We ran r2SCAN molecular dynamics on the tungsten recoil atom in tungsten(IV) sulfide (2H, 6-fold S-coordinated PKA, 150 atoms, T = 0 K, r2SCAN+rVV10 lattice constants, PKA direction [-1 0.52 0.48 0.11] at 36° to a bond, impact parameter 0.9 Å on the W atom 3.0 Å ahead) and found that its greatest distance of the primary recoil atom from its original site for an initial kinetic energy of 32.6 eV is 3.71 angstrom and its greatest distance of the primary recoil atom from its original site for an initial kinetic energy of 35.7 eV is 4.21 angstrom.

When the tellurium recoil atom in diantimony tritelluride (tetradymite-type host, struck atom bonded to 6 Sb, 140-atom supercell, 0 K, lattice from r2SCAN+rVV10, kick about 3° from [0001], 48° from a neighbour bond, straight-line path 2.4 Å from the Sb atom 2.1 Å ahead) is calculated with r2SCAN molecular dynamics, the greatest distance of the primary recoil atom from its original site for an initial kinetic energy of 6.91 eV is 2.15 angstrom, the greatest distance of the primary recoil atom from its original site for an initial kinetic energy of 8.29 eV is 2.80 angstrom, the greatest distance of the primary recoil atom from its original site for an initial kinetic energy of 9.95 eV is 3.55 angstrom, the greatest distance of the primary recoil atom from its original site for an initial kinetic energy of 10.9 eV is 3.97 angstrom and the greatest distance of the primary recoil atom from its original site for an initial kinetic energy of 11.9 eV is 5.00 angstrom.

When the silicon recoil atom in disilicon dinitride oxide (sinoite structure with axes ordered c < b < a, struck atom with 3 N and 1 O neighbours, 200-atom supercell at 0 K, kicked along [-1 0.3 -0.33], 23° from pointing at a bonded neighbour, on a path that misses the O atom 1.5 Å ahead by 0.6 Å) is calculated with r2SCAN molecular dynamics, the greatest distance of the primary recoil atom from its original site for an initial kinetic energy of 11.9 eV is 0.76 angstrom, the greatest distance of the primary recoil atom from its original site for an initial kinetic energy of 17.2 eV is 1.01 angstrom, the greatest distance of the primary recoil atom from its original site for an initial kinetic energy of 20.6 eV is 1.21 angstrom, the greatest distance of the primary recoil atom from its original site for an initial kinetic energy of 24.8 eV is 1.57 angstrom, the greatest distance of the primary recoil atom from its original site for an initial kinetic energy of 29.7 eV is 2.10 angstrom and the greatest distance of the primary recoil atom from its original site for an initial kinetic energy of 32.6 eV is 3.15 angstrom.

When a recoiling P atom in InP in F-43m (bonded to 4 In, 144-atom cell at 0 K, kicked along [-0.08 -1 -0.75], 33° from pointing at a bonded neighbour, on a line that passes 0.7 Å from the P atom 4.1 Å ahead) is calculated with r2SCAN molecular dynamics, the greatest distance of the primary recoil atom from its original site for an initial kinetic energy of 17.2 eV is 6.37 angstrom.